First-principles data

BLYP gives Ti3Rh6FeCo2 [C2/m] (remark: not the ground state; doubtful: it includes the strain energy of another functional's geometry) a ΔH_mix relative to TiRh2Co (P4/mmm) and TiRh2Fe (P4/mmm) of -2.420 meV atom⁻¹.